Simulation summary

| Formula | Case | Functional | Remark | Result |
|---|---|---|---|---|
| (101)-oriented α-cristobalite SiO<sub>2</sub> with a single-silanol surface concentration of 4.9 × 10¹⁴ cm⁻² | C atom (in C9H23Al2O2; bonded to H, O and 2 C; one of 2 alike) of the adsorbed product of the step O-SiMe3* + [AlMe2(OiPr)]2 → O-Al2Me3(OiPr)2* + SiMe4 (earlier: SiMe3(NMe2) binds at O-H and loses NMe2 as HNMe2), 0.61 nm⁻² coverage | HSE06 ΔSCF on r²SCAN+rVV10 geometries | its lab check passed, but had no case like this; the product may have lower forms | C 1s core-electron binding energy (CEBE) from the adsorbate-free substrate's vacuum level on a scale anchored to one measured line 292.26 eV |
| Ru(0001) surface with a 1/4 ML p(2×2) oxygen adlayer in hcp hollow sites | C atom (bonded to H and 2 N; C-N 1.32 to 1.33 Å) of intact adsorbed 1,2,4-triazole, 0.99 nm⁻² coverage | PBEsol ΔSCF on r²SCAN+rVV10 geometries | its lab check passed, but had no case like this | C 1s core-electron binding energy (CEBE) from E<sub>F</sub> on a scale anchored to one measured line 286.07 eV |